First-principles data

When Ni at the Σ3 (110) twist grain boundary in bcc Mo (substituting for Mo, 2.37 solute atoms per nm²) is calculated with r²SCAN, the shortest Ni-Mo distance is 2.64 Å, the Bader charge of the Ni solute is -0.52 e and the expansion normal to the boundary, relative to the clean one is -0.08 Å.